Task: estimate the PBEsol result for SnTiZn2O6 (R3, No. 146).
Answer: highest Gamma-point phonon wavenumber of the calculated cell 712.1 1/cm and mixing enthalpy with respect to R3c ZnTiO3 and R3c ZnSnO3 13.51 meV per atom

Q: What does r2SCAN+rVV10 give for Ni substituting for Pd (Ni_Pd) (next to 12 Pd) in Pd2Pt (P-3m1, No. 164) (1 in 16) (remark: doubtful: it includes the strain energy of another functional's geometry)?
A: The substitution energy E_sub is -0.15 eV.

Q: What does PBE give for the (001) surface plane of FeB-type NiY (Pnma, No. 62) (13.5 Å film) (remark: doubtful: it includes the strain energy of another functional's geometry)?
A: The surface formation energy is 1.29 J/m2.

Q: What does BLYP give for alpha-quartz SiO2 (P3221) (remark: doubtful)?
A: The directionally averaged hole effective mass (harmonic mean) is 3.434 m0.

Q: What does PBEsol give for Cd4SO3 (Pm-3m)?
A: The Hill shear modulus is 45.98 GPa, the Hill Young's modulus E_H is 122.4 GPa, the highest Gamma-point phonon wavenumber of the calculated cell is 374.8 1/cm, the polycrystalline Poisson's ratio ν (Hill average) is 0.331, the longitudinal wave velocity of the polycrystalline aggregate is 4.919 km/s and the transverse elastic wave velocity in the polycrystal is 2.474 km/s.

Task: estimate the SevenNet-l3i5+D3(BJ) (machine-learned potential) result for a neutral Te monovacancy (V_Te) in ordered InTe0.25Se0.5S0.25 (P3m1, No. 156) (32-atom cell, from the pure elements).
Answer: E_form 1.48 eV

Q: What does SCAN give for a neutral O vacancy in a sheet of LiOH (24-atom cell) (remark: doubtful)?
A: The valence band maximum below the vacuum level is 5.21 eV.

Task: estimate the PET-OMat-S (machine-learned potential) result for Pt substituting for Li (site 1 of 3) in Li2MgSi (P-43m) (1 in 16).
Answer: substitution energy E_sub -0.99 eV

Q: What does PBEsol give for inverse Heusler Mn2RuSi (F-43m) (remark: doubtful)?
A: The total magnetic moment per atom is 0.50 Bohr magnetons per atom.

Task: estimate the PBEsol result for ordered AlTa0.5Nb0.5O4 (Cm, No. 8) (remark: doubtful: the cell and its end members may not have kept one structure).
Answer: mixing enthalpy with respect to Cmc21 AlTaO4 and Cmc21 AlNbO4 1.204 meV per atom

Task: estimate the HSE06@PBE result for a sheet of CaCl2 (R-3m) (1 layer).
Answer: calculated minimum direct band gap 7.691 eV
Measurements on bulk CaCl2 (Pnnm) find a band gap of 10.5 eV (single crystal, XPS and quantum yield).

Task: estimate the r²SCAN result for Sn3SiGe2O12 (P2, No. 3).
Answer: cell volume per atom 16.0 Å³ per atom